DFT results

Within SevenNet-0 (machine-learned potential), SnSi2Ge3 (Imm2) (+1% uniaxial strain along [001], other dimensions held) (remark: without LO-TO splitting) is found to have a maximum zone-center phonon frequency (no LO-TO splitting) of 332 cm^-1.
Within PET-OMat-S (machine-learned potential), ZnHgS2 (R3m) (remark: without LO-TO splitting) is found to have a maximum zone-center phonon frequency (no LO-TO splitting) of 306 cm^-1.